At the DFT-r2SCAN level, ScGeSbTe4 in Cm shows a calculated widest DOS gap near the Fermi level EF of 0.372 eV and a calculated E_gap (HOMO-LUMO) of 0.372 eV.